Simulation summary

MgC2 [P42/mnm] by HISS -> computed E_gap 4.32 eV
TiW [Cmme] by GGA-PBEsol -> computed E_gap 0.00 eV
Rh2In3 [P-3m1], (0001) face, 21.9 Å film by HSE -> computed E_gap 0.00 eV
AsTe [C2/m] by HSE06+D3(BJ) -> computed E_gap 0.00 eV
LaSbO4 [C2/c], (001) surface, 10.2 Å film by HSE -> computed E_gap 3.78 eV
Ba3CrN3 [P63/m] by OFR2 -> computed E_gap 0.00 eV
Au2SbTe [R-3m], (11-20) face, 8.1 Å film by mTASK -> computed E_gap 0.00 eV
Ba2MgP2 [Cmc21], (100) face, 8.9 Å film by HSE -> computed E_gap 1.20 eV
PdAu2 [R-3m], (10-11) face, 3.7 Å film by HSE -> computed E_gap 0.00 eV
Cs4CrTe4 [I-42m], (110) surface, 5.3 Å film by GGA-PBEsol -> computed E_gap 0.37 eV
TaRu2Ge [I4/mmm], (100) face, 10.3 Å film by BEEF-vdW -> computed E_gap 0.00 eV
CaMgY2, (110) slab, about 8 Å thick (on the ordered crystal's own axes), with Sr for the outermost Ca by r²SCAN -> computed E_gap 0.00 eV